First-principles data

GW (G₀W₀@PBE) predicts that In$_{3}$GaSe$_{3}$S in P3m1, #156 (under biaxial strain of +3% in the (0001) plane) (remark: doubtful: the gap is so narrow that the bands may be crossed or inverted) has a calculated smallest direct gap of 0.079 eV.
GGA-PBEsol predicts that monoclinic caesium hydrogen sulfate (-1.6% uniaxial strain along [100]) has a mean electron effective mass of 0.49 electron masses.
WC gives HfZr$_{5}$C$_{3}$N$_{3}$ in Cm, #8 a volume of 12.3 Å³ per atom.
LDA predicts that Mg₂AsBr in R3̄m has a calculated smallest direct gap of 0.568 eV.
GGA-PBE predicts that MnFePtNi$_{9}$ in P4mm, #99 has a volume of 11.6 Å³ per atom.
SevenNet-l3i5+D3(BJ) (machine-learned potential) gives LuScAl$_{2}$O$_{6}$ in I-42m, #121 a lowest optical phonon at the zone centre (negative if imaginary) of -252.9 cm⁻¹.
PBE+U gives Gd$_{3}$Pt$_{3}$Ga$_{8}$ in Immm, #71 a largest spin moment on one atom of 6.940 μB.
GGA-PBEsol gives WMo$_{6}$C$_{7}$ in P-6m2, #187 (external pressure of 4 GPa) a density of states within about 0.4 eV of the Fermi level of 0.213 states/eV per atom.
GGA-PBE predicts that Co$_{2}$RuSi in Fm-3m, #225 (fixed Co$_{2}$FeSi cell) has a largest spin moment on one atom of 1.353 μB.
SCAN gives zinc-blende SiGe in F-43m (+2.4% biaxial strain in the (110) plane) a volume of 22.2 Å³ per atom.
GGA-PBEsol gives Fe$_{3}$Co$_{2}$Mn in P-3m1, #164 (under biaxial strain of +1% in the (10-10) plane) a density of states within about 0.2 eV of the Fermi level of 0.953 states/eV per atom, a spin polarisation near the Fermi level of 36.07 %, a largest spin moment on one atom of 2.648 μB, an energy relative to the unstrained cell of 2.645 meV/atom and a mean in-plane stress, positive in tension of 3.731 GPa.
GW (G₀W₀@PBE) gives Sr2PbTiO6 in P4mm (+4.5% shear strain between [110] and [001]) a calculated smallest direct gap of 2.006 eV.